Within DFT-r2SCAN, InAlGaP3 (Cc) is found to have a mh* (harmonic average over directions) of 0.270 m₀, a highest zone-center phonon frequency of the computed cell of 435.9 1/cm and an enthalpy of mixing ΔH_mix from the Cc end members InAl2P3 and InGa2P3 of 1.844 meV atom⁻¹.